Compound & Space group & Case & Method & Calculated band gap [eV] \\
\hline
HfO$_2$ & - & (100)-oriented film, approximately 8 Å thick, with S on the outermost O sites & HSE06@PBE & 2.65 \\
ordered PbSe$_{0.625}$S$_{0.375}$ & - & nanosheet & PBEsol & 1.21 \\
WCo & P-6m2 & (11-20) surface, 4.0 Å film & r2SCAN & 0.00 \\
GeSb$_2$Se$_2$Te$_2$ & R3m, No. 160 & nanosheet, number of layers: 1 & r²SCANh & 0.83 \\